DFT results

Mn3O5(OH) (space group Cm) by r²SCAN+U -> net moment 0.40 μB per atom
cubic strontium europium gold antimonide (SrEuAuSb) (space group F-43m) by r²SCAN+rVV10 -> net moment 1.75 μB per atom
monoclinic sodium lithium iron iodide (NaLiFeI5) (space group C2/c) by r²SCAN+U+rVV10 -> net moment 0.00 μB per atom
monoclinic potassium chromium sulfide (K3Cr11S18) (space group C2/m) by r²SCAN -> net moment 0.00 μB per atom
monoclinic sodium lithium uranium selenide (NaLiUSe3) (space group C2/m) by r²SCAN -> net moment 0.33 μB per atom
tetragonal Sc3FePd2 intermetallic (space group P4/mmm) by r²SCAN -> net moment 0.20 μB per atom
Cr5Ga (space group Cmmm) by r²SCAN -> net moment 0.50 μB per atom
tetragonal YNbFe2 intermetallic (space group P4/mmm) by r²SCAN -> net moment 0.00 μB per atom
monoclinic CeAsOSe2 (space group P2_1/m) by r²SCAN -> net moment 0.16 μB per atom
rhombohedral Ce2SeS (space group R-3m) by r²SCAN -> net moment 0.00 μB per atom
tetragonal K2NiWO10P2 (space group P4_12_12) by r²SCAN+U -> net moment 0.12 μB per atom
tetragonal magnesium ruthenium silicide (Mg2Ru2Si) (space group P4/mbm) by r²SCAN -> net moment 0.00 μB per atom
TiVSn (space group I4/mmm) by r²SCAN -> net moment 0.00 μB per atom
cubic WMoMn4 intermetallic (space group F-43m) by r²SCAN -> net moment 0.00 μB per atom
monoclinic lithium mercury zinc fluoride (Li2HgZnF8) (space group C2/m) by r²SCAN -> net moment 0.11 μB per atom
orthorhombic sodium yttrium fluoride (Na3YF8) (space group Immm) by r²SCAN -> net moment 0.00 μB per atom
monoclinic Cu3Te2O6Br2 (space group C2/m) by r²SCAN+rVV10 -> net moment 0.00 μB per atom
hexagonal Sc6IrSn2 intermetallic (space group P-62m) by r²SCAN -> net moment 0.26 μB per atom
rhombohedral Y2MnRh3 intermetallic (space group R-3m) by r²SCAN -> net moment 0.00 μB per atom
EuCuScSeS2 (space group Cmcm) by r²SCAN -> net moment 1.17 μB per atom
orthorhombic lithium nickel chloride (Li5NiCl8) (space group Cmmm) by r²SCAN+U -> net moment 0.07 μB per atom
tetragonal gadolinium copper antimonide (GdCuSb2) (space group P4/nmm) by r²SCAN -> net moment 0.00 μB per atom
triclinic strontium titanium tantalum oxide (Sr2TiTaO6) (space group P-1) by r²SCAN+U -> net moment 0.00 μB per atom
trigonal barium yttrium platinum oxide (Ba3YPt2O9) (space group P-3m1) by r²SCAN -> net moment 0.07 μB per atom